Calculated properties

We ran transition-state theory with Eckart tunneling on CCSD(T)//ωB97X-D3(BJ) on the gas-phase proton-transfer reaction Al(C<sub>2</sub>H<sub>5</sub>)<sub>2</sub>F + HF → Al(C<sub>2</sub>H<sub>5</sub>)F<sub>2</sub> + C<sub>2</sub>H<sub>6</sub> (remark: the same calculation in ωB97M-V missed its lab check on rates; overstated, as the saddle lies below the reactants) and found that its log10 of the rate constant in cm³ molecule⁻¹ s⁻¹ (100 °C, high-pressure limit) is -11.2, its log10 of the rate constant in cm³ molecule⁻¹ s⁻¹ (200 °C, high-pressure limit) is -11.7, its log10 of the rate constant in cm³ molecule⁻¹ s⁻¹ (300 °C, high-pressure limit) is -11.9 and its log10 of the rate constant in cm³ molecule⁻¹ s⁻¹ (400 °C, high-pressure limit) is -12.1. We ran HSE06 on r2SCAN geometries on a Zn atom (bonded to 4 O; 3.59 Å from the defect) at interstitial H (charge -1; as a hydroxyl; nearest metals Zn at 2.5 Å, Zn at 2.5 Å, Zn at 2.5 Å, Zn at 2.6 Å and Zn at 3.1 Å) in amorphous indium zinc oxide with an atomic In:Zn ratio of 1:5 (remark: such values missed their lab check; a learned potential made the glass; it may ionize in a larger cell; metals trap two of the electrons, and in HSE06 such forms are almost never as stable as charge +1) and found that its quadrupole coupling C_Q of ⁶⁷Zn is -17.4 MHz.